Simulation summary

At the transition-state theory on r²SCAN+rVV10 level, the reaction MoCl5 → MoCl4* + Cl* at a full inhibitor layer of butanoic acid (bound by nPrCOOH → C4H7O2* + ½ H2; 5.6 per nm²), less one molecule per cell, on clean TiN(100) (at a gas pressure of 10 Pa, in a 1.78 nm² simulation cell) (remark: not checked against measurements; the adsorbed precursor is ionized, so this holds only at about one per cell; with estimated vibrations) shows a lg(A/s⁻¹) for the forward reaction of the adsorbed reactant, T = 400 °C of 10.8.

At the optB88-vdW//r²SCAN+rVV10 level, the reaction Mo(CO)6 → Mo(CO)5* + CO* at a full inhibitor layer of trimethoxy(phenyl)silane (bound by SiPh(OMe)3 → SiC9H13O3* + ½ H2; 1.3 per nm²), less one molecule per cell, on clean (110) surface of tungsten (slab cell with a surface area of 1.48 nm²) (remark: not checked against measurements) shows an energy of the adsorbed products relative to the separated reactants of -4.67 eV.

At the optB88-vdW//r²SCAN+rVV10 level, the reaction O-H* + Mo(cht)(CO)3 → O-Mo(CO)3(cht·H)* (Mo(cht)(CO)3 = tricarbonyl(cycloheptatriene)molybdenum) on native oxide of Co metal (wurtzite CoO(0001) model, 5.7 bridging OH groups per nm²) (slab cell with a surface area of 1.40 nm²) (remark: not checked against measurements; this method nearly closes the oxide's gap) shows an energy of the adsorbed products relative to the separated reactants of -0.73 eV.

According to r²SCAN+rVV10, SiH3Cl adsorbed on amorphous HfO2 with 6.7 OH/nm² (slab cell with a surface area of 1.19 nm²) (remark: not checked against measurements; one patch of a glass that a learned potential made) has an adsorption energy for molecular (undissociated) adsorption, negative if favourable of -0.68 eV.